Computed values

When an O atom (bonded to 3 Ga; 3.75 Å from the defect) at interstitial H (charge -1; as a hydroxyl; nearest metals Zn at 2.4 Å, In at 2.6 Å, In at 3.0 Å, Ga at 3.2 Å and Ga at 3.2 Å) in low-density amorphous InGaZnO$_{4}$ (5.24 g/cm³) is calculated with r2SCAN meta-GGA (remark: such values missed their lab check; a learned potential made the glass; metals trap two of the electrons, and in HSE06 such forms are almost never as stable as charge +1; includes a lasting rearrangement of the glass), the C_Q(¹⁷O) is 6.45 MHz and the asymmetry parameter of the nuclear quadrupole interaction is 0.18.